Computed values

| compound | case | functional | remark | result |
|---|---|---|---|---|
| low-density non-crystalline InGaZnO4 (mass density 5.53 g/cm³) | In atom (neighbours O at 2.08, 2.10 and 2.24 Å; H at 1.68 Å; nearest metal In at 3.37 Å; 1.68 Å from the defect) at an O vacancy holding one H (charge 0; as H on metal; the missing O was bonded to 2 In and 1 Zn; nearest metals In at 1.9 Å, In at 2.3 Å, Zn at 2.4 Å, In at 3.2 Å and Zn at 3.3 Å) | r²SCAN | not checked against measurements; a learned potential made the glass; this method's Ga and In couplings were 30 to 70% too small in two measured radicals; the isotropic part lacks core polarization; this form is never the stable one in HSE06 | isotropic ¹¹⁵In hyperfine coupling -176 MHz; principal ¹¹⁵In hyperfine value (smallest in size) -164 MHz; principal ¹¹⁵In hyperfine value (middle in size) -180 MHz; principal ¹¹⁵In hyperfine value (largest in size) -185 MHz |
| silanol-terminated SiO2 (α-cristobalite, (101) face) with 4.9 single ≡Si–OH sites per nm² | N atom (in a molecule with no bond to the surface; bonded to 2 C and Si; one of 2 alike) of intact adsorbed SiH(NMe2)3, coverage 0.61 per nm² | PBEsol ΔSCF on r2SCAN+rVV10 geometries | its lab check passed, but had no case like this | core-level N 1s binding energy (from the vacuum level of the adsorbate-free surface, calibrated to one measured line) 403.88 eV |